Computed values

HISS gives an O vacancy with added H and F near the interface of amorphous Al₂O₃ on amorphous InGaZnO₄ (at a depth of 1.5 Å in amorphous InGaZnO₄ from interface 1) (remark: one site in one model; a nearby site is lower; a lower state of another sort isn't counted; a lower structure may be missing; not checked against measurements) a passivation reaction energy (negative if exothermic) exchanging atoms with H₂ molecules and F₂ molecules, Fermi level at mid-gap of amorphous InGaZnO₄ of -5.89 eV and a passivation reaction energy (negative if exothermic) from HF (Fermi level at mid-gap of amorphous InGaZnO4) of -2.85 eV.